{"formula": "InGa2P3", "sg": "P3m1", "case": "-3.6% biaxial strain in the (11-20) plane, other dimensions held", "xc": "PBE+D4", "calculated Eg [eV]": 0.97}
{"formula": "L12 AuCu3", "case": "+1.6% biaxial strain in the (001) plane, other dimensions held", "measured": "unstrained AuCu3 (Pm-3m): band gap 0 eV (a metal, no gap)", "xc": "r2SCAN", "calculated Eg [eV]": 0.00}
{"formula": "SiO2", "sg": "Pccn", "case": "+3% biaxial strain in the (100) plane, other dimensions held", "measured": "unstrained SiO2 (phase not stated): band gap 9.0 eV (300 K)", "xc": "PBEsol", "calculated Eg [eV]": 5.09}
{"formula": "WMo3S8", "sg": "Cm", "case": "+1.5% uniaxial strain along [001], other dimensions held", "xc": "HSE03", "calculated Eg [eV]": 1.17}
{"formula": "Hf2SiN4", "sg": "I-42d", "case": "-1.2% biaxial strain in the (001) plane", "xc": "PBE", "calculated Eg [eV]": 1.54}
{"formula": "InSb", "sg": "P4/mmm", "case": "started as Cmmm", "measured": "InSb (sphalerite, F-43m): band gap 0.17 eV (300 K, direct)", "xc": "HSE06", "calculated Eg [eV]": 0.00}
{"formula": "NaSrIn3P4", "sg": "P-43m", "case": "+1% biaxial strain in the (001) plane", "xc": "HSE06", "calculated Eg [eV]": 0.89}
{"formula": "TiTaAl6", "sg": "Cmmm", "xc": "LAK", "calculated Eg [eV]": 0.00}
{"formula": "cubic K3Bi", "case": "on the lattice of Rb3Bi", "xc": "HSE06+D3(BJ)", "calculated Eg [eV]": 0.27}
{"formula": "TiO2", "sg": "P4_2/nmc", "measured": "TiO2 (phase not stated): band gap 3.0 eV (298 K)", "xc": "HSE03", "calculated Eg [eV]": 3.73}
{"formula": "Al2O3", "sg": "R-3", "case": "+0.8% biaxial strain in the (0001) plane", "measured": "unstrained Al2O3 (α, R-3c): band gap 8.8 eV (direct)", "xc": "r2SCAN", "calculated Eg [eV]": 6.44}
{"formula": "HfSnSSe3", "sg": "P3m1", "case": "+3% biaxial strain in the (0001) plane, other dimensions held", "xc": "HSE06@PBE", "calculated Eg [eV]": 1.25}
{"formula": "Mg2SnSiO6", "sg": "Cc", "xc": "HSE06@PBE", "calculated Eg [eV]": 3.97}
{"formula": "SnSi7", "sg": "P3m1", "xc": "GFN1-xTB (tight binding)", "remark": "doubtful: so small a gap may close between the k-points", "calculated Eg [eV]": 0.04}
{"formula": "MgLa2TiO6", "sg": "P2_1/c", "case": "at 12 GPa", "xc": "HSE06", "calculated Eg [eV]": 4.98}
{"formula": "Cs3CuF5", "sg": "P4/mbm", "case": "+1.5% uniaxial strain along [110]", "xc": "r2SCAN", "calculated Eg [eV]": 2.34}